DFT results

CdSSe (56.25% Se)/ZnMgSe (12.5% Zn) heterojunction on a (001) GaSb substrate | HSE06 with spin–orbit coupling | Ec(Zn0.125Mg0.875Se) - Ec(CdS0.4375Se0.5625): 1.087 eV | Ev(CdS0.4375Se0.5625) - Ev(Zn0.125Mg0.875Se): 0.417 eV | computed bandgap of CdS0.4375Se0.5625: 1.574 eV | computed bandgap of Zn0.125Mg0.875Se: 3.078 eV
interface between HfW2 and ZnO(0001) | r²SCAN with HSE06 band edges (remark: this method failed its lab check) | Schottky barrier height for electrons: -0.25 eV | Schottky barrier height for holes: 2.75 eV
interface between LaC2 and Si(001) | r²SCAN with HSE06 band edges (remark: this method failed its lab check) | Schottky barrier height for electrons: 0.34 eV | Schottky barrier height for holes: 0.78 eV
Pm-3m MgAg(110) on R-3m YOF(0001) | r²SCAN+rVV10 with HSE06 band edges (remark: this method failed a lab check: a barrier's change between two metals on one substrate) | Schottky barrier height for electrons: 2.24 eV | Schottky barrier height for holes: 4.42 eV